{"formula": "Cd6S5Se", "sg": "P3m1", "xc": "DFT-PBE", "frequency of the lowest Γ-point optical mode (negative values denote imaginary frequencies) [cm^-1]": 24.52}
{"formula": "ReNiSb", "sg": "F-43m", "xc": "MACE-MPA-0 (machine-learned potential)", "frequency of the lowest Γ-point optical mode (negative values denote imaginary frequencies) [cm^-1]": 82.69}
{"formula": "rhombohedral Ni3Pd4", "sg": "R-3m, #166", "xc": "MACE-MPA-0 (machine-learned potential)", "frequency of the lowest Γ-point optical mode (negative values denote imaginary frequencies) [cm^-1]": 47.53}
{"formula": "trigonal Cd2HgS3", "sg": "P3m1, #156", "xc": "Stillinger-Weber (force field)", "frequency of the lowest Γ-point optical mode (negative values denote imaginary frequencies) [cm^-1]": 60.47}